the aqueous equilibrium [Mn(HO2)(H2O)5]⁺ + HO2⁻ ⇌ [Mn(HO2)2(H2O)4] + H2O (ligand, in any protonation state: peroxide) was studied in ωB97M-V/C-PCM//B3LYP-D4 with no outer waters (remark: the same calculation in ωB97M-V/SMD missed its lab check), where its log K for binding at 25 °C equals 12.1.
Within B2GP-PLYP-D3(BJ)//ωB97X-D3(BJ), the gas-phase dissociative ionization e⁻ + InH(OEt) → In(OEt)⁺ + H + 2 e⁻ (remark: not checked against measurements) is found to have a reaction threshold energy from thermochemistry at 0 K of 9.02 eV.